Compound  Space group  System  Method  Formation energy of interstitial H⁺ with the Fermi level at the valence band maximum (H2 gas reference) [eV]
KLuSnO4  Pnma  interstitial H  r2SCAN+rVV10, against HSE06's band edges  -1.76
LaGeSbO6  #149  point defect H_i  the study of a defect (r2SCAN, against HSE06's band edges)  -2.45